Simulation summary

[PBEsol] Cu2NiAsS4 [I-42m], Mg substituting for Ni, 1 in 4: density of states within about 0.4 eV of the Fermi level = 0.459 states/eV per atom
[r²SCAN+rVV10] (110) full-Heusler HfNi2Sn surface, 6.6 Å film: work function = 4.31 eV
[HSE06] TlCoCl3 (thallium cobalt trichloride) [No. 194], neutral oxygen in an interstitial position (O_{i}), 30-atom cell, from the pure elements (remark: doubtful: it includes the strain energy of another functional's geometry): defect formation energy = 0.94 eV
[r2SCAN] half-Heusler MgCuSb: density of states within about 0.4 eV of the Fermi level = 0.110 states/eV per atom
[PBEsol] WRh3 [No. 194], rhenium-on-tungsten substitution (Re_{W}), 25% Re: density of states within about 0.4 eV of the Fermi level = 0.763 states/eV per atom
[r²SCAN+SOC] Hf2TiTaN [No. 123], neutral hafnium monovacancy (V_{Hf}), 40-atom cell, from the pure elements: defect formation energy = 4.43 eV
[PBEsol] (010) SnSi6C surface [No. 8], 7.3 Å film: ionization energy = 4.58 eV
[r2SCAN] MgBeSi2P4 [No. 82], gallium-on-silicon substitution (Ga_{Si}) (site 1 of 2), 1 in 10: lattice constant a = 5.352 Å, lattice constant c = 10.52 Å, mean distance from the doped site to its 4 nearest neighbours = 2.340 Å, change in volume per atom = 0.579 %
[HSE06] Ti2InS [No. 166]: density of states within about 0.4 eV of the Fermi level = 0.607 states/eV per atom
[r2SCAN] La3RhIn3Si2 [No. 157], tin-on-indium substitution (Sn_{In}), 1 in 9: lattice constant a = 7.474 Å, lattice constant c = 4.498 Å, mean distance from the doped site to its 12 nearest neighbours = 3.215 Å, change in volume per atom = -0.040 %
[r²SCAN+rVV10] Ge4SSe3 [No. 4], antimony-on-selenium substitution (Sb_{Se}) (site 1 of 3), 1 in 12: substitution energy = 1.65 eV
[r2SCAN] (100) Sc5S2 surface [No. 15], 14.5 Å film: surface energy = 1.47 J/m2